Calculated properties

reaction Cu(P(CH3)3)(acac)* → Cu(CH3C(O)CHC(CH2)O)(P(CH3)3)* + H* on Al-terminated θ-CuAl2(001) precovered with 1.6 acac per nm², 1.83 nm² cell, acac: acetylacetonate / rev-vdW-DF2 (remark: this method missed its lab check on clean surfaces' barriers; the surface itself rearranges) / change in transition-state energy from the clean surface, with both energies relative to the gas: -0.07 eV
bare cubic TaN(100), distorted, surface N atom (bonded to 4 Ta, and to C of the adsorbate; 0.3 Å above the adsorbate-free surface's top heavy atom) beside intact adsorbed EtCOOH, coverage 0.65 per nm² / PBEsol ΔSCF on r2SCAN+rVV10 geometries (remark: its lab check passed, but had no case like this; the thin slab distorts; the surface is metastable, as it has a lower form; the slab is probably too thin, so it may be 0.4 eV off; at best metastable, as a reacted form is lower) / N 1s core-level binding energy relative to E<sub>F</sub> (calibrated against one experimental peak): 398.72 eV / ΔE<sub>B</sub>(N 1s) relative to the substrate line: 0.09 eV
monoclinic gallium oxide, sulfur replacing oxygen (S<sub>O</sub>), on the O site with 3 Ga neighbours at a mean 1.91 Å, net spin 1 μB at charge +1 and 0 μB at charge 0 / HISS (remark: one charge is never the lowest (negative U); such values missed their lab check) / vertical emission energy for radiative electron capture at charge state +1: 2.63 eV / vertical photoionization energy for electron emission from charge state 0: 4.83 eV
aqueous conversion of [Pb(HPO4)(H2O)5] (pentagonal pyramidal, singlet, ligand bound by 1 phosphoryl O, protonated at phosphoryl O) to [Pb(HPO4)(H2O)3] (seesaw, singlet, ligand bound by 1 phosphoryl O, protonated at phosphoryl O), balanced by liquid water; ligand, in any protonation state: phosphate / ωB97M-V/SMD//B3LYP-D4 with 12 explicit outer waters and a learned potential's vibrations (remark: not checked against measurements; unsure by about 10 kJ/mol) / standard Gibbs free energy change at 25 °C: 8.0 kJ/mol